compound; space group; system; functional; surface energy γ [J/m²]
Ti-Nb compound Ti3Nb2; I4/mmm, tetragonal; (105) face; r2SCAN+rVV10; 2.0